Simulation summary

compound  space group  system  method  result  lab value
CdY2SiO6  #148  -  GGA-PBEsol  G_VRH 49.71 GPa; E_VRH 133.7 GPa; single-crystal elastic constant C11 284.7 GPa; single-crystal elastic constant C12 145.0 GPa; single-crystal elastic constant C13 61.72 GPa  -
HfZrTa2Si2  I4mm  -  DFT-LDA  calculated bandgap energy 0.0 eV  -
HfNiP  #187  -1.2% biaxial strain in the (0001) plane  PET-OMAD-S (machine-learned potential)  V/N 14 Å³ per atom  -
Mg2Cd2TeS3  Pm  -  r²SCAN  V/N 28 Å³ per atom  -
zinc blende ZnTe  -  +2.25% shear strain between [110] and [001]  r²SCAN  energy relative to the unstrained structure 1.554 meV/atom; shear component of the stress tensor 0.760 GPa  -
PdPtIn2  #225  -  HSE  formation energy -0.7 eV/atom  -
AlN  #216  at 1.5 GPa  HSE06+BSE  index of refraction at 589 nm (excitons included) 2.259  AlN (phase not stated) at ambient pressure: refractive index = 2.2 (single crystal, approximate, nearly constant over 400-600 nm)
FrCs3I4  #65  -  DD-RSH-CAM  calculated bandgap energy 6.5 eV  -